First-principles data

molybdenum (Im-3m, cubic), pair of substitutional silicon (replacing molybdenum) and interstitial nitrogen atoms, 108 atoms in the defect-free supercell / r²SCAN (remark: not checked against measurements; the interaction reaches far, so further shells and periodic images may matter) / binding energy (of the most stable configuration found, positive if they attract): 0.710 eV
copper (Fm-3m, cubic), Mn_Cu–F_Cu defect pair, 108 atoms in the defect-free supercell / PBEsol on rescaled r²SCAN geometries (remark: the same calculation in r2SCAN missed its lab check on indium's pairs in Cu and Ag) / binding energy (of the most stable configuration found, positive if they attract): 0.240 eV
individual K atom on a free-standing 1H-MoTe2 membrane with a single-atom Mo vacancy / RPBE on r²SCAN+rVV10 geometries (remark: the same calculation in r2SCAN+rVV10 missed its lab check) / binding energy (at its deepest site, against the free atom, positive if bound): 1.84 eV / energy relative to the free atom (at the transition state for passing through): 0.98 eV / energy relative to an adatom on the pristine sheet (at its deepest site): -1.02 eV / energy relative to an adatom on the pristine sheet (at the transition state for passing through): 1.80 eV
nickel monosilicide (Pnma, orthorhombic), defect pair of arsenic and off-center fluorine, each replacing one silicon atom,, MnP-type, 96 sites, relaxed pair distance 2.76 Å, unrelaxed site spacing 3.16 Å, sharing 2 host nearest neighbours, 3 Ni neighbours around F / PBEsol on rescaled r²SCAN geometries (remark: not checked against measurements; may include binding to the vacancy beside F; the interaction reaches far, so further shells and periodic images may matter) / binding energy (positive if they attract): 0.160 eV
single Pb atom on freestanding monolayer 1H-WS2 with an O_S substitutional defect in the upper face / r²SCAN+rVV10 (remark: this method missed its lab check) / binding energy (at its deepest site, against the free atom, positive if bound): 1.03 eV / energy relative to the free atom (at the transition state for passing through): 7.06 eV / energy relative to bulk Pb (at its deepest site): 2.07 eV / energy relative to bulk Pb (at the transition state for passing through): 10.17 eV / energy relative to an adatom on the pristine sheet (at its deepest site): -0.08 eV / energy relative to an adatom on the pristine sheet (at the transition state for passing through): 8.01 eV
single Cd adatom on suspended graphene with a 555-777 divacancy (3 pentagons, 3 heptagons) / HSE06+rVV10 on r²SCAN+rVV10 geometries (remark: the same calculation in r2SCAN+rVV10 missed its lab check) / binding energy (at its deepest site, against the free atom, positive if bound): 0.19 eV / energy relative to the free atom (at the transition state for passing through): 6.89 eV / energy relative to an adatom on the pristine sheet (at its deepest site): -0.01 eV / energy relative to an adatom on the pristine sheet (at the transition state for passing through): 7.06 eV
Ru (P63/mmc), Al-N pair (Al on Ru's site and interstitial N), 96-site supercell, 1.99 Å apart, sharing 2 host neighbours, N beside 5 Ru / PBEsol on rescaled r²SCAN geometries (remark: not checked against measurements; the interaction reaches far, so further shells and periodic images may matter) / binding energy (positive if they attract): 0.397 eV